First-principles data

We ran r2SCAN meta-GGA on CsPbO(CO3) in Cm and found that its calculated band gap is 1.89 eV.
When KAgAu2Se2 in P3_121 is calculated with HSE06 hybrid DFT, the calculated band gap is 2.47 eV.
We ran HSE06 hybrid DFT on Pr10Si6O20(CN2)N4 in P1 (remark: 4f levels left out) and found that its calculated band gap is 4.56 eV.
We ran GW (G0W0@r²SCAN) on LiBePO4 in I-4 and found that its calculated band gap is 10.39 eV.